Calculated properties

SrCa3Cd4Br16, sheet; hybrid DFT (HSE06) (remark: doubtful: it includes the strain energy of another functional's geometry); ΔE_mix vs. isostructural 2D CaCdBr4 and 2D SrCdBr4: 0.727 meV per atom
Al4AsP3O16 (#82); DFT-PBEsol (remark: doubtful); directionally averaged hole effective mass (harmonic mean): 6.721 m_e
CrReO4 (chromium rhenium oxide) (#215), In on the Cr site, 1-in-8 replacement; DFT (r2SCAN); cell spin magnetic moment: 35 Bohr magnetons; highest spin magnetic moment among all atomic sites: 3.394 Bohr magnetons
ZnIn2S4, sheet; DFT-PBE (remark: doubtful); vacuum work function: 6.5 eV